Simulation summary

Compound	Symmetry	Functional	Electrons' distance to the next band at their edge [eV]	Holes' least distance to the next band, among the states near their edge [eV]	Hole mass in the lightest direction [mₑ]	Hole mass in the heaviest direction [mₑ]	Distance from the holes' edge to the other spin's [eV]	Holes' distance to the next band at their edge [eV]
LiScSiO4	Pnma	r2SCAN+rVV10	0.16	0.00	1.30	30.6	0.00	0.11
AlVO3	R-3	r2SCAN+rVV10	0.28	0.26	3.83	10.8	0.00	0.32
ordered Cd0.8Zn0.2Te	I-4	r2SCAN+rVV10	2.78	0.00	0.57	0.58	0.00	0.00
PbNd2Si2S8	Cc	r²SCAN	0.26	0.09	1.13	6.09	0.00	0.26